Compound & Symmetry & System & experiment & Method & Conduction band minimum below the vacuum level [eV] \\
\hline
BiSbSe₂Te & - & free-standing 2D crystal & - & PW91 & 4.73 \\
Hf₂Zr₂S₅Se₃ & - & free-standing 2D crystal & - & DFT-HSE06 & 5.03 \\
β-GaN(110) surface & - & thickness t = 9.5 Å & GaN (P63mc): electron affinity 4 eV & DFT-PBE & 4.14 \\
PbGeS₃ & P2₁/c & free-standing 2D crystal, layer count 2 & - & rev-vdW-DF2 & 4.29 \\